First-principles data

crystal; symmetry; case; functional; remark; A_iso(⁶⁹Ga) [MHz]; ⁶⁹Ga anisotropic hyperfine parameter b (A∥ = a + 2b) [MHz]
indium gallium zinc oxide InGaZnO4; P2/m, #10; antimony incorporated on the gallium sublattice, Ga and Zn ordered in rows, charge +1, spin 1/2, about Cs symmetry, nucleus: Ga with 5 O at 1.85 to 2.24 Å, 3.43 Å from the atom with the most spin, mean of 2 alike; DFT-HSE06; "this charge is never the stable one; the isotropic part lacks core polarization"; 137; 5.72
hexagonal GaN; -; hydrogen–vacancy defect pair (H_i–V_N), charge +1, spin 1/2, about Cs symmetry, nucleus: Ga with 1 H at 1.79 Å and 3 N at 1.90 to 1.91 Å, 3.46 Å from the atom with the most spin; PBEsol on HSE06 geometries; "this charge is never the stable one; the isotropic part lacks core polarization"; 112; 9.19
zinc-blende GaAs; F-43m; vacancy of As next to interstitial H, charge -1, spin 1/2, about C1 symmetry, nucleus: Ga with 4 As at 2.45 to 2.46 Å, 4.13 Å from the atom with the most spin; PBEsol on HSE06 geometries; "this charge is never the stable one; the isotropic part lacks core polarization"; 146; 6.20
beta-Ga2O3; -; nitrogen interstitial defect, charge +2, spin 1/2, about C1 symmetry, nucleus: Ga with 3 O at 1.79 to 1.82 Å and 1 N at 1.98 Å, 1.98 Å from the atom with the most spin; r2SCAN on HSE06 geometries; "the isotropic part lacks core polarization; in a test radical the isotropic part was over 25% off the all-electron value"; -44.0; -3.04
3C-GaP; -; vacancy–vacancy defect pair (V_P–V_Ga), charge -3, spin 1/2, about Cs symmetry, nucleus: Ga with 4 P at 2.35 to 2.37 Å, 3.98 Å from the atom with the most spin; r2SCAN on HSE06 geometries; "the isotropic part lacks core polarization; in a test radical the isotropic part was over 25% off the all-electron value"; 128; 5.71